First-principles data

At the HSE06 ΔSCF on r²SCAN+rVV10 geometries level, a surface Al atom (bonded to 5 O, and to P of the adsorbate; 2.0 Å below the adsorbate-free surface's top heavy atom) beside intact adsorbed PH3 on a-Al2O3 (7.2 OH/nm²) (coverage = 0.90/nm2) (remark: its lab check passed, but had no case like this; one small patch, and a learned potential made the glass; the surface is metastable, as it has a lower form) shows an Al 2p3/2 core-level shift with respect to the substrate line of 0.66 eV.